First-principles data

Ag2Zn6Ga3 (P-1) by r2SCAN meta-GGA -> mean atoms-in-molecules (AIM) charge on Ag -0.30 e, mean atoms-in-molecules (AIM) charge on Zn 0.11 e, mean atoms-in-molecules (AIM) charge on Ga -0.01 e